Computed values

wurtzite AlN (space group P63mc), +1% biaxial strain in the (0001) plane / HSE06@PBE / computed direct gap E$_g$,dir 5.304 eV; vs experiment: unstrained AlN (2H wurtzite, P63mc): band gap 6.3 eV (direct)